We ran DFT-HSE06 on interstitial H near the interface of Si3N4 on the polar faces of GaN (2.7 Å into the amorphous Si3N4 from interface 1, the Ga face, (0001), of GaN against Si3N4, bonded to 1 N at charge +2, bonded to 1 Si at charge -1) (remark: one site in one model; shallow levels aren't counted; the defect moves or rebonds away from this site; its depth differs with its charge) and found that its preferred charge state in the p-type limit (Fermi level at the GaN VBM) is 1 e and its stable charge state at the CBM of GaN is -1 e.

We ran DFT-r2SCAN on a Zn atom (bonded to 4 O at 1.88 to 2.32 Å) in amorphous In-Ga-Zn oxide (In:Ga:Zn = 1:1:2) (defect-free, quenched sample 7) (remark: such values missed their lab check; a learned potential made the glass) and found that its C_Q (e²qQ/h) of ⁶⁷Zn is 33.9 MHz and its EFG asymmetry parameter η is 0.47.

When Fe diffusing interstitially in cubic magnesium oxide in Fm$\bar{3}$m (path: the lowest for long-range travel, charge 0) is calculated with DFT-r2SCAN (remark: a rival form or path lies close; the supercell may bias an open shell's anisotropy; not checked against measurements), the lowest principal value of the migration dipole tensor, P$_{saddle}$ − ⟨P$_{ground}$⟩ with the ground state averaged over its orientations (positive when it dilates the lattice) is -4.6 eV, the intermediate principal component of the activation elastic dipole, saddle point minus orientation-averaged ground state (positive if it expands the crystal) is -1.4 eV and the largest eigenvalue of ΔP$_{ij}$ = P$_{ij}$(saddle) − ⟨P$_{ij}$(ground state)⟩ averaged over orientations (positive for lattice expansion) is 2.7 eV.

We ran rev-vdW-DF2 on SiFI(ads) → SiI(ads) + F(ads) on Si-terminated Mo$_5$Si$_3$(110) and found that its TS F···Si distance (bond cleavage) is 2.36 Å, its absolute value of the transition-state imaginary frequency, frozen slab is 86 1/cm, its net atomic Bader charges summed over the adsorbate in the transition state is -0.78 e and its ZPVE correction to the forward barrier height is -0.02 eV.

When the reaction [RhCl(CO)2]2(g) → 2 Rh(s) + 2 C(s) + 2 CO2(g) + Cl2(g) is calculated with r2SCAN+rVV10//rev-vdW-DF2 (remark: this method missed its lab check, putting depositions too far uphill), the reaction energy (electronic) is 0.23 eV, the ΔG$_{rxn}$ (200 °C, each gas at 1 bar) is -0.64 eV, the ΔG$_{rxn}$ (300 °C, each gas at 1 bar) is -0.81 eV and the ΔG$_{rxn}$ (400 °C, each gas at 1 bar) is -0.98 eV.

When Rh on Si's site in 3C-SiC in F-43m (3C polytype, charge -1, spin 1, about Cs symmetry, nucleus: C with 4 Si at 1.88 to 1.90 Å, 4.76 Å from the atom with the most spin, mean of 4 alike, the higher in isotropic coupling's size of 2 such) is calculated with PBEsol on HSE06 geometries (remark: the ground state is unsure), the isotropic HFCC for ¹³C is 7.65 MHz, the dipolar ¹³C hyperfine coupling constant T (A∥ = a$_{iso}$ + 2T) is 0.35 MHz and the N↑ − N↓ in the atom's Voronoi cell is 0.009 electrons.

When an O atom (neighbours Ga at 1.84 Å (which has 4 O), Ga at 1.96 Å (4 O), In at 2.08 Å (4 O)) in amorphous InGaZnO$_4$ with a low mass density of 4.75 g cm⁻³ (defect-free, quenched sample 6, 1 eV broadening, energy scale calibrated to ZnO's measured peak) is calculated with r2SCAN with half a core hole (remark: not checked against measurements; a learned potential made the glass), the O K-edge XAS peak cross-section (1st of 4 peaks) is 0.92 Mb, the peak absorption cross section at the oxygen K edge (2nd peak out of 4) is 1.03 Mb, the O K-edge XANES peak cross-section (peak 3 of 4) is 1.11 Mb and the O K-edge XAS peak cross-section (peak 4 of 4) is 0.47 Mb.

When interstitial H in amorphous In-W-Zn oxide (In:W:Zn = 3:1:2) (charge -1, as a hydroxyl whose O is bonded to Zn at 2.05 Å, In at 2.17 Å, In at 2.36 Å, with the next O 1.96 Å from H) is calculated with DFT-r2SCAN (remark: a learned potential made the glass; this method's wavenumbers just missed their lab check), the ω(O-H), harmonic stretch is 3507 1/cm, the d(O–H) is 0.977 Å and the net Bader charge of H is 0.59 e.